Calculated properties

slab model of the orthorhombic Pca21 Hf0.5Zr0.5O2 (111) surface (free-standing, 3 cation layers), polar axis c, Hf and Zr in alternate planes, with 4 × (O replaced by 2 F) on each face per 45 Å² cell
functional: r2SCAN+rVV10
remark: not checked against measurements; it may have no barrier to the lower form; only metastable
mean d(M–O_3c) at the P⁺ surface: 2.11 Å
mean Bader charge qB of μ_3-O at the surface on the positive side of the polarization: -1.30 e
mean d(M–O_4c) at the P⁺ surface: 2.20 Å
mean Bader charge qB of μ_4-O at the surface on the positive side of the polarization: -1.34 e

a free-standing (111) film of 3 cation layers cut from polar orthorhombic (Pca21) ZrO2, polar axis c, in-plane lattice relaxed, with areas as cut, bare, faces named by its polarization as cut
functional: r2SCAN+rVV10
remark: not checked against measurements; the film left that phase as it relaxed, and what it became depends on the search
mean bond distance from O to its 3 nearest-neighbor cations at the surface the polarization points away from: 2.15 Å
average Bader charge of 3-fold cation-coordinated oxygen at the negatively polarized surface: -1.33 e
mean bond distance from O to its 4 nearest-neighbor cations at the surface the polarization points away from: 2.20 Å
average Bader charge of 4-fold cation-coordinated oxygen at the negatively polarized surface: -1.35 e

a free-standing (100) film of 6 cation layers cut from polar orthorhombic (Pca21) HfO2, polar axis c, with 2 × (O replaced by NH) on each face per 25 Å² cell
functional: r2SCAN+rVV10
remark: not checked against measurements
mean bond length of surface oxygen with 3 cation neighbours: 2.07 Å
avg. Bader charge of surface O (CN = 3): -1.31 e